EAM (force field) gives trigonal Ag2CoCu3(10-10) surface (space group P-3m1) (film 9.2 angstroms in thickness) an E_surf of 1.27 J/m2.
LDA predicts that the (100) surface of Al2BP3 (space group Imm2) (7.2 Å film) (remark: doubtful: it includes the strain energy of another functional's geometry) has an E_surf of 1.05 J/m2.
PBEsol predicts that monoclinic K2Sn3Te5(100) surface (space group C2/m) (film 6.8 angstroms in thickness) has an E_surf of 0.14 J/m2.
PET-OMAD-S (machine-learned potential) gives the (110) surface of YSc2In2N5 (space group I4/mmm) (9.3 Å film) an E_surf of 0.95 J/m2.